Within HSE06 on r2SCAN geometries, an O atom (neighbours Ga at 1.83 Å (which has 3 O), Ga at 1.86 Å (5 O), Zn at 1.99 Å (5 O); 2.77 Å from the defect) at an O vacancy with one H 2.5 Å away (charge 0; as H on metal; the missing O was bonded to 1 Ga and 2 Zn; the metals nearest to the vacant site are Ga at 1.7 Å, Zn at 1.8 Å, Zn at 2.2 Å, Ga at 3.5 Å and Zn at 3.6 Å) in amorphous InGaZnO4 of low density (5.24 g/cm³) (remark: not checked against measurements; a learned potential made the glass; this form is never the stable one in HSE06) is found to have a Fermi contact coupling A_iso of ¹⁷O of -38.1 MHz, a smallest-magnitude principal component of the oxygen-17 hyperfine interaction of -26.2 MHz, a principal ¹⁷O HFCC (middle in magnitude) of -26.6 MHz and a ¹⁷O hyperfine principal value (largest in magnitude) of -61.5 MHz.